DFT results

tetragonal Ba2ZrSnO6 (P4/mmm)
functional: HSEsol
E_form: -2.95 eV per atom

tetragonal CsMoBr3 (I4/mcm)
functional: a test of r²SCAN+U+rVV10's magnetic order (no splitting calculated)
HSE06-calculated average altermagnetic (AM) splitting of opposite-spin bands: 0.000 eV

monoclinic N2SeS2O2 (P21)
functional: r²SCAN+D4
mass per unit volume: 2.74 g/cc
E_hull (compound itself excluded from the hull): 425 meV per atom

Zr2PtAs2 (P63/mmc)
functional: DFT-r2SCAN
magnetization M: 0.00 μ_B/atom

KWSbO6 (P4/nmm)
functional: DFT-r2SCAN
atomic volume: 13.0 Å³/atom

monoclinic Ni9O10 (C2/m)
functional: r²SCAN+U
maximum local magnetic moment: 1.66 μ_B
magnetization: 0.00 T
energy change from FM to the most stable non-FM ordering: -64.1 meV per magnetic atom

LiMnH2 (R-3m)
functional: DFT-r2SCAN
mass per unit volume: 3.29 g/cc
cohesive energy per atom: 2.52 eV per atom
Fermi-level density of states: 0.133 per eV per atom

zinc blende mercury(II) telluride
functional: DFT-PBE
calculated electronic band gap: 0.00 eV
lab value: band gap = 0.0 eV (300 K)

cubic LaMgCo4 (F-43m)
functional: DFT-r2SCAN
atomic volume: 15.2 Å³/atom

trigonal BaPb(OH)6 (P3)
functional: DFT-r2SCAN
E_form: -1.34 eV per atom

orthorhombic RbCdI3 (Pnma)
functional: the learned potential PET-MAD, at its own relaxed structure and not DFT's
equilibrium volume predicted by a machine-learned interatomic potential: 39.97 Å³/atom
E_f (MLIP energies, MLIP-relaxed geometries): -1.110 eV per atom
energy relative to competing phases from a machine-learning potential at its own optimized geometries: 37 meV per atom

tetragonal MgInAlTe4 (I-4)
functional: HSEsol
calculated minimum direct band gap: 2.36 eV
mass per unit volume: 4.88 g/cc
E_hull (compound itself excluded from the hull): -2 meV per atom

tetragonal Ba2BC2 (I4/mmm)
functional: DFT-PBE
magnetization M: 0.00 μ_B/atom

BaFeO2 (P4/mmm)
functional: DFT-r2SCAN
magnetization M: 0.00 μ_B/atom

FePd2 (P-3m1)
functional: DFT-r2SCAN
E_form: -0.11 eV per atom

triclinic PICl6 (P1)
functional: PBE+D3
mass per unit volume: 2.36 g/cc
lab value: PICl6 (tetragonal, P-421m): density = 2.53 g/cm³ (single crystal, X-ray density from lattice constants, X-ray diffraction)